Q: What does r2SCAN+rVV10 give for InTi3Se6 (space group No. 164)?
A: The formation energy is -1.2 eV per atom.

Q: What does r2SCAN give for BiAlTeO6 (space group No. 163)?
A: The formation energy is -1.8 eV per atom.

Task: estimate the r2SCAN+rVV10 result for Os3Te8 (space group No. 148).
Answer: formation energy 0.0 eV per atom

Q: What does r2SCAN give for YPt8As2 (space group No. 12)?
A: The formation energy is -0.5 eV per atom.